compound, space group, theory, heat of formation [eV atom⁻¹]
KPbBP2O8, Cc, r2SCAN, -2.37
HoPt2, "Fd-3m, cubic", r2SCAN, -1.21